First-principles data

1. low-density amorphous structure of InGaZnO4 at 5.53 grams per cubic centimetre, In atom (bonded to 6 O; 3.98 Å from the defect) at an O vacancy (charge 0; the missing O was bonded to 3 In and 1 Ga; nearest metals In at 1.7 Å, Ga at 1.8 Å, In at 2.4 Å, In at 2.6 Å and Zn at 3.3 Å): r²SCAN (remark: such values missed their lab check, which had only other elements; a learned potential made the glass) ¹¹⁵In nuclear quadrupole coupling constant (C_Q) -154 MHz, quadrupolar asymmetry parameter η_Q 0.26